Compound; Space group; System; Functional; Remark; Result; measured
RbZr₂N₃; P6₃/mmc, hexagonal; spin-paired calculation; r2SCAN; -; cell volume per atom 14.8 Å^3/atom; -
Na₂TaNbTe₄; P6̄m2, hexagonal; -; HSE06; -; theoretical VBM–CBM gap 0.75 eV; -
LiB26N26; P-1; -; r2SCAN+D4; the magnetic order is undecided; magnetic moment per atom 0.02 μB per atom; -
cation-ordered rock salt lithium orthoniobate; -; -; HSE06; -; "theoretical minimum direct band gap 5.65 eV; crystallographic density Dx 4.00 g/cm³; decomposition energy ΔEd (compound minus competing phases) -31 meV/atom"; -
AgNiO2; Pmmn; -; r2SCAN; -; magnetic moment per atom 0.00 μB per atom; -
ScMgCu₄; F4̄3m, cubic; -; r2SCAN; -; "shear elastic modulus 56 GPa; Young's modulus (Y) 145 GPa"; -
Hf₅CuGe₃; P6₃/mcm, hexagonal; -; r2SCAN; -; "crystallographic density Dx 12.07 g/cm³; decomposition energy ΔEd (compound minus competing phases) 69 meV/atom; cohesive energy Ec 5.86 eV per atom; total density of states (TDOS) at EF 0.60 per eV per atom"; -
Cd4ZnTe5; I-4; -; r2SCAN+rVV10; -; cell volume per atom 33.2 Å^3/atom; -
Ga(OH)₂Cl; Cc, monoclinic; -; r2SCAN; -; cell volume per atom 11.9 Å^3/atom; -
VW; Fd3̄m, cubic; -; r2SCAN; -; bulk elastic modulus 255 GPa; -
La3Ge2Si; Cmcm; (010) surface; RPBE; on (010), next to La and Si; "DFT-RPBE N₂ dissociation barrier relative to the adsorbed molecule 0.36 eV; transition-state energy ETS for dissociative adsorption of N₂ with the RPBE functional -0.06 eV; DFT-RPBE energy of side-by-side N₂ dissociation products -1.92 eV"; -
TlIn₂F₇; Cmmm, orthorhombic; -; r2SCAN+rVV10; -; E_form -2.69 eV per atom; -
Na₆BiTaO₈; P2, monoclinic; -; HSE06; -; cell volume per atom 12.6 Å^3/atom; -
CuHgBeAlTe4; Pc; -; r2SCAN+rVV10; -; theoretical VBM–CBM gap 1.26 eV; -
Zr₃Re₂OsSi₂B; Amm2, orthorhombic; -; r2SCAN; -; "crystallographic density Dx 11.05 g/cm³; decomposition energy ΔEd (compound minus competing phases) 43 meV/atom; cohesive energy Ec 6.98 eV per atom; total density of states (TDOS) at EF 0.31 per eV per atom"; -
Sr3As2S6; R3c; -; r2SCAN; -; "energy separation to the next conduction band at the CBM 0.36 eV; smallest energy separation to the next band among states near the valence band maximum 0.00 eV; smallest principal effective mass of holes 1.20 m0; highest hole effective mass in any crystal direction 2.45 m0; abs(Ev↑ − Ev↓) 0.00 eV; energy separation between the highest and second-highest valence bands at the VBM k-point 0.17 eV"; -
BaAuSb; P6₃/mmc, hexagonal; -; r2SCAN+rVV10; -; bulk elastic modulus 53 GPa; -
Cd2SeS; I41/amd; -; r2SCAN+rVV10; -; magnetic moment per atom 0.00 μB per atom; -
(103)-oriented VFePt₂ surface; P4/mmm, tetragonal; -; r2SCAN; -; specific surface energy 2.19 J m⁻²; -
CdSe (cadmium selenide); C2/m, monoclinic; spin-paired calculation; HSE06; -; theoretical VBM–CBM gap 0.73 eV; CdSe (hexagonal, P63mc): band gap 1.75 eV (293 K)
(0001)-oriented NH₄Mo₇S₁₄·3NH₃ surface; P3, trigonal; -; r2SCAN+rVV10; -; specific surface energy 0.18 J m⁻²; -
rock salt yttrium nitride; Fm3̄m, cubic; neutral vacancy on the N sublattice; r2SCAN; -; change in total supercell magnetisation on introducing a vacancy 0.00 μB; -
Hf₂N₂Te; P2₁/m, monoclinic; -; r2SCAN+rVV10; -; E_form -1.70 eV per atom; -
AgSc(CO3)2; R-3; -; G0W0 with spin-orbit coupling; -; theoretical VBM–CBM gap 5.81 eV; -